LAK + defect scattering theory gives an O interstitial defect paired with the Al vacancy in Al-Mo compound Al8Mo3 (space group C2/m, monoclinic) (V_Al on Wyckoff 4i with nearest neighbor Al at 2.68 Å, β = 101°) (remark: not checked against measurements; only the initial slope, as a whole at.% may add far less; may not be converged with the cell's size) a Δρ0,avg/c in the dilute limit of 3640 μΩ cm per at.%.

harmonic transition-state theory on RPBE//rev-vdW-DF2 predicts that the reaction Si2H6* → 2 SiH3* on Rh(111) precovered with 2.5 Me-amd per nm² (1.57 nm² cell, Me-amd: N,N'-dimethylacetamidinate) (remark: it may split as it lands; the path may rise further; only an estimate, as no saddle converged; further bonds break past the saddle; the reactant is unbound in this method, so this means little) has a decadic logarithm of the forward rate coefficient in s⁻¹ at 200 °C of 8.6, a decadic logarithm of the forward rate coefficient in s⁻¹ at 300 °C of 9.1 and a decadic logarithm of the forward rate coefficient in s⁻¹ at 400 °C of 9.5.